Calculated properties

Crystal, System, Method, Remark, ¹¹⁵In nuclear quadrupole coupling constant (C_Q) [MHz]
amorphous InGaZnO4 generated with a cooling rate of 270 K/ps, "In atom (bonded to 6 O; 2.55 Å from the defect) at an O vacancy (charge +2; the missing O was bonded to 3 In and 1 Zn; nearest metals In at 1.8 Å, Zn at 2.2 Å, In at 2.4 Å, In at 2.6 Å and Zn at 3.3 Å)", HSE06 on r²SCAN geometries, "such values missed their lab check, which had only other elements; a learned potential made the glass; includes a lasting rearrangement of the glass", -329